We ran DFT-LDA on tetragonal Ba2I2MgTe2 (I4/mmm) and found that its calculated band gap is 0.93 eV.
We ran r2SCAN+D3(BJ) on trigonal HfPt3S8 (P-3m1) (fixed TiPt3S8 cell) and found that its calculated band gap is 0.50 eV.